First-principles data

| formula | space group | case | functional | remark | result |
|---|---|---|---|---|---|
| In<sub>3</sub>GeO<sub>6</sub> | Cmc2<sub>1</sub> | hole carriers | r2SCAN+SOC | The undoped crystal's own electrons and holes change the coefficient by 10 μV/K or more up to 10²¹ per cm³ at 300 K, up to 10²¹ at 600 K and up to 10²¹ at 900 K, and the second set's often at heavier doping and lower temperature too. Those values, of which some even have their sign reversed, hang on the overlap, and on giving electrons and holes the same relaxation time. r2SCAN can close a real gap. HSE06 gives these bands no gap | Seebeck coefficient at 300 K (doping 1e+18 per cm³) 0 μV/K; Seebeck coefficient at 300 K (doping 1e+19 per cm³) 0 μV/K; Seebeck coefficient at 300 K (doping 1e+20 per cm³) -1 μV/K; Seebeck coefficient at 300 K (doping 1e+21 per cm³) -3 μV/K |
| Na3RhCl6 (trisodium hexachlororhodate) | P-31c | - | DFT (r2SCAN) | - | vibrational free energy (50 K) 31 meV/atom; vibrational free energy (100 K) 27 meV/atom; vibrational free energy (200 K) 8 meV/atom; vibrational free energy (298 K) -23 meV/atom; vibrational free energy (600 K) -158 meV/atom; vibrational free energy (1000 K) -397 meV/atom |